When ordered BeSn0.5Ge0.5P0.5As1.5 (P1) is calculated with PET-OMat-S (machine-learned potential), the V/N is 20.9 Å3/atom.
When EuAg2Ga2 (I4/mmm) is calculated with PET-OMat-S (machine-learned potential), the shear modulus (VRH average) is 17.16 GPa, the VRH Young's modulus is 46.77 GPa, the C11 is 66.12 GPa, the C12 is 43.36 GPa, the C13 is 56.22 GPa and the C33 is 82.93 GPa.
Experimentally, BeSiN2 (wurtzite, P63mc) has a density of 3.24 g/cm³ (X-ray density). We ran DFT-r2SCAN on BeSiN2 (Pca21) and found that its theoretical density is 3.153 g/cm^3, its mean NN distance is 1.704 Å, its length of lattice vector a is 4.983 Å, its lattice parameter b is 5.885 Å and its c is 4.678 Å.
When TiAl3-type Pd3In (uniaxially strained by +3% along [100]) is calculated with TASK, the calculated energy band gap is 0.00 eV.
We ran DFT-PBEsol on LiSn2Cl5 (P1) (+3% (001) biaxial strain) and found that its conduction-band effective mass is 1.13 m₀.
When InAl11O17 (P63/mmc) is calculated with DFT-PBEsol, the calculated E_g (direct) is 3.853 eV.
When Co2Ni3Cu2Al7 (Amm2) is calculated with LDA (VWN), the DOS within ~0.4 eV of E_F is 0.387 states/eV per atom.
When Ca5B3O9F (Cm) (+6.75% shear, axes [100] and [010]) is calculated with DFT (LDA), the conduction-band effective mass is 0.56 m₀.
We ran rev-vdW-DF2 on LaInS3 (Cmc21) and found that its V/N is 28.2 Å3/atom.
When CaAgAl4Ge2 (R-3m) is calculated with PET-OMat-S (machine-learned potential), the V/N is 20.8 Å3/atom.
When V5Cr3 (P4/mmm) (uniaxially strained by +2% along [110]) is calculated with DFT-r2SCAN (remark: doubtful: two programs disagree under PBEsol), the R(589 nm) is 57.60 %, the refractive index n (λ = 589 nm) is 3.881, the extinction coefficient κ (λ = 589 nm) is 3.576, the refractive index n (λ = 193 nm) is 0.593 and the extinction coefficient κ (λ = 193 nm) is 2.422.
When Mn2Ir3Ge (P-3m1) (at 6 GPa) is calculated with MACE-MPA-0 (machine-learned potential), the shear modulus (VRH average) is 56.68 GPa, the VRH Young's modulus is 159.2 GPa, the C11 is 422.9 GPa, the C12 is 235.2 GPa, the C13 is 180.4 GPa and the C33 is 450.0 GPa.